Calculated properties

Task: estimate the r²SCAN+rVV10 result for Fm-3m TiC(100) on Pm-3m LaZn(100).
Answer: ideal work of separation (W_sep) 2.23 J/m², shortest film–substrate distance 1.98 Å and contact potential difference (CPD) 0.483 eV

Task: estimate the r²SCAN+rVV10 result for rhombohedral AgInO2(01-12) covered by fcc Ag(100).
Answer: shortest film–substrate distance 2.27 Å and dipole-induced potential shift at the interface -0.381 eV

Q: What does r²SCAN+rVV10 give for rock-salt KI(110) covered by orthorhombic BeSiN2(010)?
A: The ideal work of separation (W_sep) is 0.432 J/m², the shortest film–substrate distance is 2.68 Å and the dipole-induced potential shift at the interface is 1.09 eV.

Task: estimate the r²SCAN+rVV10 with HSE06 band edges result for Ca(111) on LiF(001) (rock salt structure).
Answer: electron injection barrier 3.94 eV

Q: What does r²SCAN+rVV10 with HSE06 band edges give for 1L MoSe2 on a RhTe2 electrode (remark: this method failed a lab check: a barrier's change between two contacts, against spectra)?
A: The electron injection barrier is 1.01 eV and the hole injection barrier is 0.793 eV.

Q: What does r²SCAN+rVV10 with HSE06 band edges give for the cubic ScSe(100)/orthorhombic Bi2GeO5(100) interface (remark: this method failed a lab check: a barrier's change between two metals on one substrate)?
A: The electron injection barrier is 1.18 eV and the hole injection barrier is 2.35 eV.

Task: estimate the DFT (r2SCAN) result for TaCo4Ga3 [I4/mmm].
Answer: largest atomic magnetic moment 0.84 Bohr magnetons, spontaneous magnetization 0.317 T, magnitude of the spin polarization at the Fermi level 11 % and energy change from FM to the most stable non-FM ordering 8 meV per magnetic atom

Q: What does r²SCAN+rVV10 give for orthorhombic TiSi(210) covered by monoclinic NbSe3(001)?
A: The ideal work of separation (W_sep) is 1.04 J/m², the shortest film–substrate distance is 2.42 Å and the contact potential difference (CPD) is 0.702 eV.

Q: What does DFT (r2SCAN) give for Hf4CN3 [R-3m, #166]?
A: The ΔEf is -1.7 eV/atom.

Q: What does DFT (r2SCAN) give for Ti3N [R-3c, #167]?
A: The atomic volume is 14 A^3/atom.

Q: What does r²SCAN+rVV10 give for Cmce Ba2PdF6(100) on I-42m Cu2CdGeTe4(001)?
A: The ideal work of separation (W_sep) is 0.545 J/m², the shortest film–substrate distance is 2.13 Å and the dipole-induced potential shift at the interface is 0.00295 eV.

Task: estimate the r²SCAN+rVV10 result for tetragonal LaOF(001) covered by α2-Ti3Al(0001).
Answer: shortest film–substrate distance 2.01 Å and dipole-induced potential shift at the interface 1.15 eV

Q: What does DFT (r2SCAN) give for a-Al2O3 with a Ti3Sn overlayer (remark: a learned potential made the glass; this method failed a lab check: effective work function on HfO₂)?
A: The effective work function is 3.63 eV.

Q: What does r²SCAN+rVV10 give for cubic Si(111) covered by cubic SrTe(100)?
A: The shortest film–substrate distance is 2.73 Å.

Task: estimate the r²SCAN+rVV10 result for rhombohedral Bi2Te3(0001) covered by A15 Nb3Au(111) (remark: this method failed a lab check: work of separation).
Answer: ideal work of separation (W_sep) 2.18 J/m²

Q: What does r²SCAN+rVV10 give for rhombohedral ZnSnO3(11-20) covered by cubic BP(110)?
A: The ideal work of separation (W_sep) is 2.84 J/m², the shortest film–substrate distance is 1.45 Å and the dipole-induced potential shift at the interface is -0.0274 eV.